Calculated properties

1. jeremejevite Al₆(BO₃)₅F₃, electron transport: HSE06 + SOC Seebeck coefficient at 900 K and a carrier concentration of 1e+21 cm⁻³ -32 μV K⁻¹
2. LaGdOs₂P₂O₂ (P4mm): r²SCAN electric field gradient (EFG) V_zz at lanthanum nuclei 0.00 ×10²¹ V/m², electric field gradient (EFG) V_zz at osmium nuclei 23.1 ×10²¹ V/m²